HSE06 run on tetragonal scheelite BiVO4 in I4_1/a, tetragonal finished: calculated bandgap energy = 3.29 eV
r²SCAN run on delafossite CuRhO2 finished: static dielectric constant = 11.3
r²SCAN run on CsCu2Se2 in Pmm2, orthorhombic finished: volumetric mass density = 4.17 g/cm^3, decomposition energy (negative if stable) = 119 meV/atom, crystal binding energy relative to isolated atoms = 3.25 eV atom⁻¹, total density of states (TDOS) at E_F = 0.27 per eV per atom
optB86b-vdW run on LiOs2O2Br4 in Cm finished: total magnetic moment per atom = 0.00 Bohr magnetons per atom
HSE06 run on KCd4As3 in P4/mmm finished: calculated lowest direct bandgap = 0.51 eV
r²SCAN run on SrCd3 in P63/mmc finished: volume = 27.6 Å3/atom
r²SCAN+rVV10 run on Na2Si4O9 in P-1, triclinic finished: E_f = -2.83 eV atom⁻¹
r²SCAN run on CsTlO2 in R-3m, rhombohedral finished: electronic contribution to the dielectric constant = 5.11, min. optical phonon freq. (Γ point) = 52 cm^-1, top of the phonon spectrum at Γ with the LO–TO correction applied = 412 cm^-1, mean wavenumber of the polar vibrational modes = 172 cm^-1